Crystal & System & Theory & Remark & IR intensity per cell with the field normal to the surface [km/mol] \\
\hline
clean Si(001)-2×1 & band of the Sb-H stretch of SbH2 bonded to Si (the higher in wavenumber of 2 such; one mode per cell) at the reacting site after the step SbH3(g) → SbH2* + H* (at the two atoms of one dimer (bare Si and bare Si)), 2.4 nm² cell & rev-vdW-DF2 & not checked against measurements; the product may have lower forms & 4.3 \\